Simulation summary

r2SCAN+rVV10 predicts that a freestanding HfO2 membrane with (110) faces and 12 cation layers, derived from the polar oIII polymorph (Pca2_1) (without surface passivation, polar axis along [001]) (remark: not checked against measurements) has an average bond distance in metal layer 1 counting inward from the surface (mean of top and bottom) of 2.061 Å, an average bond distance in metal layer 2 counting inward from the surface (mean of top and bottom) of 2.126 Å, an average bond distance in metal layer 3 counting inward from the surface (mean of top and bottom) of 2.126 Å, an average bond distance in metal layer 4 counting inward from the surface (mean of top and bottom) of 2.131 Å, an average bond distance in metal layer 5 counting inward from the surface (mean of top and bottom) of 2.131 Å and an average bond distance in metal layer 6 counting inward from the surface (mean of top and bottom) of 2.131 Å.

r2SCAN+rVV10 predicts that a free-standing (100) film of 7 cation layers cut from antipolar orthorhombic (Pbca) Hf0.5Zr0.5O2 (indexed on a 10.0 × 5.2 × 5.1 Å cell, Hf and Zr in alternate planes, bare) (remark: not checked against measurements) has an average bond distance in metal layer 1 counting from the face with the higher vacuum energy of 2.068 Å, an average bond distance in metal layer 2 counting from the face with the higher vacuum energy of 2.143 Å, an average bond distance in metal layer 3 counting from the face with the higher vacuum energy of 2.117 Å, an average bond distance in metal layer 4 counting from the face with the higher vacuum energy of 2.139 Å, an average bond distance in metal layer 5 counting from the face with the higher vacuum energy of 2.144 Å and an average bond distance in metal layer 6 counting from the face with the higher vacuum energy of 2.137 Å.

r2SCAN+rVV10 predicts that an isolated slab with 2 metal-atom layers built from bulk antipolar Pbca ZrO2 in the (211) orientation (indices in the a, b, c = 10.1, 5.3, 5.1 Å setting, adsorbate-free) (remark: not checked against measurements; it may have no barrier to the lower form; only metastable) has an average bond distance in metal layer 1 counting inward from the surface (mean of top and bottom) of 2.122 Å.